Simulation summary

Formula  Symmetry  Case  Method  Platinum vacancy energy E$_{vac}$ with the random-phase approximation (RPA) correction [eV]
TiPt5Si  P4/mmm  neutral Pt vacancy  r²SCAN with the RPA's correction  1.96
LaPt3Be2  Cmmm  neutral Pt vacancy  r²SCAN with the RPA's correction  1.85